Calculated properties

formula & symmetry & method & strongest infrared line [cm-1] & strongest infrared line's intensity [km/mol] & total infrared intensity [km/mol] & highest polar longitudinal frequency [cm-1] \\
\hline
C8H4O4Sn & C2 & r2SCAN+rVV10 and r2SCAN & 1572 & 1343 & 5230 & 3208 \\
Y2CBr2 & R-3m & r2SCAN+rVV10 and r2SCAN & 288 & 5132 & 6270 & 547 \\
ZnSnAsP & I212121 & r2SCAN & 315 & 205 & 959 & 335 \\
CuCd(AsO4)(OH) & Pnma & r2SCAN and HSE06 & 3178 & 2829 & 7134 & 3243 \\
Pb2ZrTiO6 (lead zirconium titanium oxide) & R3m & r2SCAN & 211 & 4700 & 16354 & 802 \\
MgZrF6 (magnesium zirconium fluoride) & Fm-3m & r2SCAN & 532 & 1936 & 2906 & 665 \\
Bi2FeCrO6 & R3 & r2SCAN+U and HSE06 & 273 & 1838 & 11569 & 677 \\
VP2O7 & C2/c & r2SCAN+U and HSE06 & 1241 & 1998 & 8734 & 1366 \\
Rb3Sb2Br9 & P-3m1 & r2SCAN+rVV10 and r2SCAN & 135 & 874 & 2484 & 212 \\
BaSrSiO4 & P2_12_12_1 & r2SCAN & 931 & 753 & 4354 & 1005 \\
In2CrVO6 & R3 & r2SCAN+U and HSE06 & 464 & 3789 & 8643 & 684 \\
La2MgGeO6 & R-3 & r2SCAN & 366 & 3406 & 8363 & 692 \\